First-principles data

PBE+D3(BJ) predicts that MoSSe (P-3m1) (under -3% of biaxial strain in the (0001) plane (on the ordered crystal's own axes)) has a lattice parameter a of 3.115 Å and a c of 12.56 Å. DFT (PBEsol) gives a (0001) slab of Mn3Ge (manganese germanide) (P6_3/mmc, No. 194) (film 6.2 angstroms in thickness) (remark: doubtful) a N(E) within ~0.2 eV of E_F of 0.882 states/eV per atom, a spin polarization near E_F of -34.76 % and a maximum local spin moment of 2.135 μ_B. HSEsol predicts that the (11-20) surface of MgZnO2 (R3m) (6.5 Å film) has a calculated band gap E_g of 3.56 eV. In experiments on Mg0.5Zn0.5O (alloy), the band gap is 4.5 eV (film). MACE-MPA-0 (machine-learned potential) gives TiSiC2 (R3m, No. 160) a formation energy of -0.07 eV per atom. DFT-LDA predicts that a two-dimensional crystal of 1T-HfSe2 (P-3m1, No. 164) (4 layers thick) has an electron affinity (EA) of 5.31 eV. r2SCAN meta-GGA predicts that a neutral sulfur-site vacancy (v_S) (site 4 of 4) in W3VS8 (tungsten vanadium sulfide) (Pmm2, No. 25) (24 atoms per supercell) (remark: doubtful) has a N(E) within ~0.4 eV of E_F of 0.254 states/eV per atom. DFT-LDA gives ScIn4GaN6 (P3m1) a lattice parameter a of 3.453 Å and a c of 16.53 Å. DFT (PBE) gives a germanium dopant on a boron site (Ge_B) in NaMgBO3 (C2/c, No. 15) (site fraction 1/6) a ΔE_sub of 4.62 eV. DFT (PBEsol) gives a (110) film of Sn (about 10 Å thick, with Ge for the outermost Sn) (remark: doubtful) a N(E) within ~0.2 eV of E_F of 0.654 states/eV per atom. revPBE predicts that thortveitite (Sc2Si2O7) (C2/m, No. 12) (remark: doubtful: it includes the strain energy of another functional's geometry) has a formation energy of -2.98 eV per atom. DFT (PBEsol) predicts that GdCo4Ni (Cmmm) has a ρ of 9.427 g cm⁻³, an average nearest-neighbor distance ⟨d_NN⟩ of 2.447 Å, a lattice parameter a of 4.741 Å, a cell length b of 8.616 Å, a c of 3.895 Å and an avg. distance from Ni to its 6 NNs of 2.466 Å. DFT (PBEsol) gives NiBi2 intermetallic (C2/m, No. 12) a N(E) within ~0.2 eV of E_F of 0.481 states/eV per atom. DFT (PBE) gives a (110) slab of ordered Zn0.5Cd0.5O (P4/mmm, No. 123) (film 6.9 angstroms in thickness) a surface formation energy of 0.40 J/m2. PW91 gives a (0001)-cut slab of Cu3Sn intermetallic (about 9 Å thick, with gallium in place of the outermost tin) (remark: doubtful) a N(E) within ~0.2 eV of E_F of 0.454 states/eV per atom. PBE+D3 predicts that a two-dimensional crystal of GaSe (gallium selenide) has an electron affinity (EA) of 3.81 eV. r2SCAN meta-GGA predicts that a (111) slab of L12 Pt3Mn (Pm-3m, No. 221) (film 9.1 angstroms in thickness) has a surface formation energy of 1.79 J/m2. DFT (PBE) predicts that ordered PtNiSi0.5Ge1.5 (I4mm, No. 107) (remark: doubtful: the average over energy may be far from the value at the Fermi level itself, and can even change the other way) has a N(E) within ~0.4 eV of E_F of 0.266 states/eV per atom. DFT (PBE) gives Y3Ag2 intermetallic (P4/mbm, No. 127) a V/N of 26.2 Å^3/atom. DFT (PBEsol) gives a (101)-cut slab of MnGa intermetallic (film thickness ~9 Å, {111}-oriented with respect to the parent cubic axes, Sn in place of the outermost Ga) a work function of 4.16 eV. DFT (PBE) gives a (11-20) slab of NiCuAl3 intermetallic (P3m1, No. 156) (film 4.1 angstroms in thickness) (remark: doubtful: it includes the strain energy of another functional's geometry) a surface formation energy of 1.36 J/m2. DFT (PBEsol) predicts that a (100) slab of GeSc2Se2Te2 (Imm2, No. 44) (film 8.4 angstroms in thickness) has an electron affinity (EA) of 4.15 eV. DFT (PBEsol) predicts that ordered ZnSi0.75Ge0.25N2 (P1, No. 1) has an alloy formation enthalpy from the Pna21 parent compounds ZnGeN2 and ZnSiN2 of 3.800 meV atom⁻¹. HSE06@PBE predicts that a (110) slab of SnS2 (tin sulfide) (I-42d, No. 122) (film 7.8 angstroms in thickness) has an electron affinity (EA) of 4.54 eV. Measurements on SnS2 (P-3m1) find an electron affinity of 4.16 eV (single crystal, 300 K, slight surface contamination, possible band bending, XPS and IPES). PW91 gives a (100) slab of Ruddlesden–Popper Cs2CdCl4 (film 13.4 angstroms in thickness) a calculated smallest direct gap of 3.229 eV. LDA (VWN) predicts that a (001) slab of AuZr2 intermetallic (I4/mmm, No. 139) (film 5.7 angstroms in thickness) has a calculated band gap E_g of 0.00 eV. HSE06 hybrid DFT gives Ga3Al3AsP5 (Cm, No. 8) (remark: doubtful: it includes the strain energy of another functional's geometry) an alloy formation enthalpy from the Cm parent compounds GaAlAs2 and GaAlP2 of 0.649 meV atom⁻¹. SevenNet-0 (machine-learned potential) predicts that a neutral O vacancy (next to 2 Ta) in K2TaNbO6 (P4/mmm) (30-atom cell, from the pure elements) has an energy of formation of 5.05 eV. DFT (PBE) gives a neutral molybdenum-site vacancy (v_Mo) in VMoN2 (vanadium molybdenum nitride) (P6_3/mmc, No. 194) (32 atoms per supercell) a N(E) within ~0.4 eV of E_F of 0.283 states/eV per atom. DFT (PBE) gives Hf12CoAgBi4 (P-62m) a ρ of 13.13 g cm⁻³, an average nearest-neighbor distance ⟨d_NN⟩ of 2.827 Å, a lattice parameter a of 7.846 Å, a c of 7.459 Å, an avg. distance from Co to its 6 NNs of 2.519 Å and an avg. distance from Ag to its 6 NNs of 2.791 Å. DFT (PBE) predicts that the (11-20) surface of Y2O2Se (P-3m1) (3.8 Å film) has an average nearest-neighbor distance ⟨d_NN⟩ of 2.265 Å, a slab thickness between the outermost nuclei of 2.378 Å and a closest atom–atom distance of 2.099 Å. optB88-vdW gives a two-dimensional crystal of WMo2S3Se3 (Cm, No. 8) (1-layer slab) (remark: doubtful) an electron affinity (EA) of 4.20 eV. DFT-LDA predicts that hcp La (P6_3/mmc, No. 194) has a N(E) within ~0.2 eV of E_F of 1.761 states/eV per atom and a ⟨v_F⟩ of 3.878 10⁵ m/s.